Al2CuPt3 [No. 123], (110) slab, 8.0 Å thick layer
functional: DFT (LDA)
calculated VBM–CBM gap: 0.0 eV

SrPdRhGe2 [P4/nmm], neutral Sr vacancy, 30-atom cell, from the pure elements
functional: vdW-DF3-opt2
remark: doubtful: it includes the strain energy of another functional's geometry
ΔE_f: 3.7 eV

CuPd2Zr, (100) thin film, ~8 Å thick ({110} of the parent tetragonal lattice)
functional: DFT-r2SCAN
near-Fermi-level density of states (DOS, window half-width ≈ 0.2 eV): 0.868 states/eV per atom

CdTlSbBr6 [No. 149]
functional: r²SCAN+rVV10
mean atomic volume: 35 A^3/atom

IrB, (100) thin film, thickness ≈ 8 Å, Pt substituted for the outermost Ir
functional: TM
WF: 5.1 eV

ZnS [No. 8], cobalt atom occupying a zinc lattice site (Co_Zn) (site 2 of 5), 1/15 substitution
functional: DFT-HSE06
ΔE_sub: 0.1 eV

ZnCa5O6 [No. 12], indium atom occupying a calcium lattice site (In_Ca) (site 3 of 3), 1/20 substitution
functional: DFT-HSE06
calculated maximum gap around the Fermi energy: 4.207 eV
calculated energy separation between the highest filled and lowest empty states: 0.000 eV

ordered In0.625Al0.375Sb [No. 8], neutral native aluminum interstitial (Al_i), 48-atom supercell, referenced to the pure elements
functional: DFT (LDA)
remark: doubtful: it includes the strain energy of another functional's geometry
ΔE_f: 1.6 eV

ordered Sr0.25Ca0.75Ag2 [No. 5]
functional: PET-OMAD-S (machine-learned potential)
G_H: 19.31 GPa
Young's modulus (Voigt–Reuss–Hill average): 51.69 GPa
maximum phonon frequency at Γ (simulation cell): 198.1 cm^-1
mixing energy relative to CaAg2 and SrAg2 in the Imma structure: 3.883 meV atom⁻¹
ν_VRH: 0.338
longitudinal wave velocity of the polycrystalline aggregate: 3.488 km s⁻¹

Sn2Ge3S2Se3 [Cm], Li substituting for Ge (site 1 of 3), 1 in 9
functional: DFT-r2SCAN
remark: doubtful: it relaxed to a cell whose proportions differ from the given one's by over 8%
ΔE_sub: -2.2 eV

AgKCO3 [No. 54], germanium atom occupying a carbon lattice site (Ge_C), 25% Ge substitution
functional: revTPSS
calculated maximum gap around the Fermi energy: 2.077 eV
calculated energy separation between the highest filled and lowest empty states: 2.077 eV

Sn4Au3U3 [No. 220]
functional: HSE12s
remark: not the ground state
near-Fermi-level density of states (DOS, window half-width ≈ 0.4 eV): 0.404 states/eV per atom
spin polarization around the Fermi energy: -26.88 %
maximum local spin moment: 2.047 μB